The reaction O-H* + AlMe2(OiPr) → O-AlMe(OiPr)* + CH4 (AlMe2(OiPr) = isopropoxodimethylaluminium) at a full inhibitor layer of acetic acid (bound by AcOH + OH* → C2H3O2* + H2O; 3.4 per nm²), less one molecule per cell, on amorphous SiO2 with 4.1×10¹⁴ OH/cm² (lateral cell area: 1.45 nm²) was studied in r2SCAN+rVV10 (remark: one patch of a glass that a learned potential made; the slab has a lower form), where its reacting H-C distance at the transition state equals 1.59 Å, its reacting Al-O distance at the transition state equals 1.92 Å, its reacting O-H distance at the transition state equals 1.13 Å and its reacting Al-C distance at the transition state equals 2.06 Å.